DFT results

At the PBEsol level, RuTa (space group Imma) shows a density of electronic states g(E) within roughly 0.2 eV on either side of the Fermi level of 0.645 states/eV per atom and an average Fermi velocity of 4.150 10⁵ m/s.

According to N12, AgCo2GaTe4 (space group I-42m) (remark: not the ground state; doubtful) has a density of electronic states g(E) within roughly 0.2 eV on either side of the Fermi level of 0.856 states/eV per atom.